First-principles data

Crystal, Space group, Case, measured, Theory, Remark, Result
ordered AlTe0.5Se0.5, -, freestanding sheet, -, DFT (r2SCAN), -, E_vac − E_VBM 5.7 eV
monoclinic ordered Ta0.8Nb0.2C, No. 12, -, -, LAK, -, calculated Eg 0.0 eV
4H-Ag (10-10) surface, No. 194, film thickness 9.9 Å, Ag (Fm-3m): work function 4.64 eV, DFT-PBEsol, -, WF 4.5 eV
M'-YTaO4, No. 13, "V_Ta× center, supercell of 24 atoms", -, DFT-PBE, -, average outward displacement of the defect's nearest neighbors 0.182 Å; displacement d_max of the most displaced host atom 0.311 Å
orthorhombic In6P5As, No. 21, "Zn_In center (next to 1 As and 3 P), 1-in-12 replacement", -, DFT-PBE, -, substitution energy E_sub 0.6 eV
NiBrI, R3m, "Te substituting for I, 1 in 8", -, DFT (LDA), "doubtful: the moment doesn't fit the electron count, so bands are partly filled on this k-mesh", net spin magnetization integrated over the cell 0.780 μB; maximum local spin moment 1.163 μB
FeB-type TiSi, Pnma, "neutral Si vacancy, 32-atom cell", -, DFT-PBE, -, average outward displacement of the defect's nearest neighbors -0.021 Å; displacement d_max of the most displaced host atom 0.129 Å
orthorhombic Ag2O3 (silver oxide), No. 43, "(010) facet, film thickness 6.4 Å", -, DFT-PBEsol, doubtful: the gap is so narrow that the bands may be crossed or inverted, calculated minimum direct band gap 0.252 eV
orthorhombic TiMoN2 (titanium molybdenum nitride), No. 25, "V_N× center (next to 4 Mo and 2 Ti), pure-element reservoirs, 32-atom supercell", -, DFT (r2SCAN), -, defect formation enthalpy ΔHf 4.1 eV
lautite (CuAsS), Pnma, "(010) surface, 3.8 Å film", -, DFT-PBE, -, WF 5.0 eV
tetragonal intermetallic PdAu, No. 129, -, -, DFT (r2SCAN), doubtful, density of states N(E) averaged over approximately EF ± 0.2 eV 0.741 states/eV per atom
NiAs-type VP (11-20) surface, -, film thickness 12.4 Å, -, DFT-PBE, -, WF 4.4 eV